{"compound": "an O vacancy near the interface of HfO2/SiO2 on Si(110)", "system": "1.2 Å into the amorphous SiO2 from interface 1, the upper (110) face of Si against SiO2, total charge 0, reaction: Si-Si + H2 → Si-H + H-Si", "method": "HSE06", "remark": "one path at one site in one model; not checked against measurements", "initial-state energy on the reaction path, measured from the bare neutral site and isolated H₂ [eV]": 0.56, "apparent reaction barrier measured from the isolated neutral site and gaseous H₂ [eV]": 1.89, "FS energy referenced to the separated reactants, neutral site and gas-phase H₂ [eV]": -0.74}
{"compound": "O vacancy in the near-interface region of amorphous Al₂O₃ on (001)-oriented bixbyite In₂O₃", "system": "0.1 Å into the bixbyite In2O3 from interface 2, total charge 0, reaction: the O vacancy + H2 → 2 H on its cations", "method": "RPBE", "remark": "one path at one site in one model; may include a change elsewhere in the stack; not checked against measurements", "initial-state energy on the reaction path, measured from the bare neutral site and isolated H₂ [eV]": 1.41, "FS energy referenced to the separated reactants, neutral site and gas-phase H₂ [eV]": 0.69}
{"compound": "a regular Si-O bond near the interface of amorphous SiO2 on amorphous InGaZnO4", "system": "0.4 Å into the amorphous InGaZnO4 from interface 1, total charge 0, reaction: Si-O + H2 → Si-H + H-O", "method": "RPBE", "remark": "one path at one site in one model; not checked against measurements", "initial-state energy on the reaction path, measured from the bare neutral site and isolated H₂ [eV]": 1.54, "apparent reaction barrier measured from the isolated neutral site and gaseous H₂ [eV]": 3.12, "FS energy referenced to the separated reactants, neutral site and gas-phase H₂ [eV]": 1.50}
{"compound": "V_O near the a-Al₂O₃/a-InGaZnO₄ interface", "system": "6.4 Å into the amorphous InGaZnO4 from interface 1, total charge 0, reaction: the O vacancy + H2 → 2 H on its cations", "method": "HSE06", "remark": "one path at one site in one model; an end point may not be fully relaxed; not checked against measurements", "initial-state energy on the reaction path, measured from the bare neutral site and isolated H₂ [eV]": 0.51, "FS energy referenced to the separated reactants, neutral site and gas-phase H₂ [eV]": 1.05}
{"compound": "O vacancy near the interface of nitrided SiO2 on Si(001)", "system": "5.0 Å into the amorphous SiO2 from interface 1, total charge 0, reaction: Si-Si + H2 → Si-H + H-Si", "method": "HISS", "remark": "one path at one site in one model; not checked against measurements", "initial-state energy on the reaction path, measured from the bare neutral site and isolated H₂ [eV]": 0.00, "apparent reaction barrier measured from the isolated neutral site and gaseous H₂ [eV]": 2.51, "FS energy referenced to the separated reactants, neutral site and gas-phase H₂ [eV]": -0.01}
{"compound": "oxygen vacancy near the Al₂O₃/Al₀.₂₅Ga₀.₇₅N(0001) interface", "system": "0.8 Å into the amorphous Al2O3 from interface 1, the Ga face, (0001), of Al0.25Ga0.75N against Al2O3, total charge 0, reaction: the O vacancy + H2 → 2 H on its cations", "method": "r²SCAN", "remark": "one path at one site in one model; an end point may not be fully relaxed; not checked against measurements", "initial-state energy on the reaction path, measured from the bare neutral site and isolated H₂ [eV]": 0.91}
{"compound": "regular arsenic-arsenic bond near the interface of Al₂O₃ with the arsenic-terminated (001) face of In₀.₅Ga₀.₅As", "system": "1.2 Å into the In0.5Ga0.5As from interface 2, the lower As-terminated (001) face of In0.5Ga0.5As against Al2O3, total charge 0, reaction: As-As + H2 → As-H + H-As", "method": "RPBE", "remark": "one path at one site in one model; not checked against measurements", "initial-state energy on the reaction path, measured from the bare neutral site and isolated H₂ [eV]": 0.31, "FS energy referenced to the separated reactants, neutral site and gas-phase H₂ [eV]": 0.52}
{"compound": "O vacancy near the interface of m-HfO₂(001) on a-SiO₂", "system": "0.2 Å into the monoclinic HfO2 from interface 1, total charge 0, reaction: the O vacancy + H2 → 2 H on its cations", "method": "HISS", "remark": "one path at one site in one model; not checked against measurements", "initial-state energy on the reaction path, measured from the bare neutral site and isolated H₂ [eV]": 0.01, "apparent reaction barrier measured from the isolated neutral site and gaseous H₂ [eV]": 0.85, "FS energy referenced to the separated reactants, neutral site and gas-phase H₂ [eV]": -1.09}
{"compound": "an O vacancy near the interface of amorphous Al2O3 on β-Ga2O3(-201)", "system": "0.7 Å into the amorphous Al2O3 from interface 2, total charge 0, reaction: the O vacancy + H2 → 2 H on its cations", "method": "HISS", "remark": "one path at one site in one model; not checked against measurements", "initial-state energy on the reaction path, measured from the bare neutral site and isolated H₂ [eV]": 1.67, "apparent reaction barrier measured from the isolated neutral site and gaseous H₂ [eV]": 2.00, "FS energy referenced to the separated reactants, neutral site and gas-phase H₂ [eV]": -0.26}
{"compound": "a regular Hf-O bond near the interface of amorphous HfO2 on amorphous In2O3", "system": "1.5 Å into the amorphous HfO2 from interface 2, total charge 0, reaction: among the atoms of Hf-O + H2, a step that breaks In-O, In-O, In-O, In-O, In-O, O-Hf and H-H and forms In-O, In-O, In-O, In-O, In-O, In-O, In-O, O-H and O-H", "method": "r²SCAN", "remark": "one path at one site in one model; an end point may not be fully relaxed; may include a change elsewhere in the stack; not checked against measurements", "initial-state energy on the reaction path, measured from the bare neutral site and isolated H₂ [eV]": 0.62}
{"compound": "V_O near the a-Al₂O₃/a-InGa₃Zn₂O₈ interface", "system": "1.1 Å into the amorphous InGa3Zn2O8 from interface 1, total charge 0, reaction: the O vacancy + H2 → 2 H on its cations", "method": "HISS", "remark": "one path at one site in one model; not checked against measurements", "initial-state energy on the reaction path, measured from the bare neutral site and isolated H₂ [eV]": 0.37, "apparent reaction barrier measured from the isolated neutral site and gaseous H₂ [eV]": 1.15, "FS energy referenced to the separated reactants, neutral site and gas-phase H₂ [eV]": -0.89}
{"compound": "ordinary Ga–O bond in the vicinity of the interface of amorphous Al₂O₃ on amorphous InGaZn₄O₇", "system": "0.3 Å into the amorphous InGaZn4O7 from interface 1, total charge 0, reaction: Ga-O + H2 → Ga-H + H-O", "method": "r²SCAN+rVV10", "remark": "one path at one site in one model; an end point may not be fully relaxed; not checked against measurements", "initial-state energy on the reaction path, measured from the bare neutral site and isolated H₂ [eV]": 0.98, "apparent reaction barrier measured from the isolated neutral site and gaseous H₂ [eV]": 1.96}
{"compound": "a regular Ga-O bond near the interface of Al2O3 on Ga-terminated GaAs(001)", "system": "0.6 Å into the amorphous Al2O3 from interface 1, the upper cation-terminated (001) face of GaAs against Al2O3, total charge 0, reaction: Ga-O + H2 → Ga-H + H-O", "method": "HISS", "remark": "one path at one site in one model; not checked against measurements", "initial-state energy on the reaction path, measured from the bare neutral site and isolated H₂ [eV]": 0.61, "apparent reaction barrier measured from the isolated neutral site and gaseous H₂ [eV]": 1.56, "FS energy referenced to the separated reactants, neutral site and gas-phase H₂ [eV]": 0.96}
{"compound": "V_O near the a-ZrO₂/a-SiO₂ interface", "system": "5.4 Å into the amorphous SiO2 from interface 1, total charge 0, reaction: Si-Si + H2 → Si-H + H-Si", "method": "RPBE", "remark": "one path at one site in one model; may include a change elsewhere in the stack; not checked against measurements", "initial-state energy on the reaction path, measured from the bare neutral site and isolated H₂ [eV]": 0.83, "apparent reaction barrier measured from the isolated neutral site and gaseous H₂ [eV]": 3.06, "FS energy referenced to the separated reactants, neutral site and gas-phase H₂ [eV]": 1.16}
{"compound": "an O vacancy near the interface of HfO2/SiO2 on Si0.75Ge0.25(001) strained to Si", "system": "0.7 Å into the amorphous SiO2 from interface 1, the upper (001) face of Si0.75Ge0.25 against SiO2, total charge 0, reaction: Si-Si + H2 → Si-H + H-Si", "method": "r²SCAN+rVV10", "remark": "one path at one site in one model; the reactants have a lower arrangement; not checked against measurements", "initial-state energy on the reaction path, measured from the bare neutral site and isolated H₂ [eV]": 0.38}
{"compound": "V_O near the a-HfO₂/a-In₃GaZn₂O₈ interface", "system": "6.3 Å into the amorphous In3GaZn2O8 from interface 2, total charge 0, reaction: the O vacancy + H2 → 2 H on its cations", "method": "r²SCAN+rVV10", "remark": "one path at one site in one model; may include a change elsewhere in the stack; not checked against measurements", "initial-state energy on the reaction path, measured from the bare neutral site and isolated H₂ [eV]": 0.23, "apparent reaction barrier measured from the isolated neutral site and gaseous H₂ [eV]": 0.92, "FS energy referenced to the separated reactants, neutral site and gas-phase H₂ [eV]": -0.09}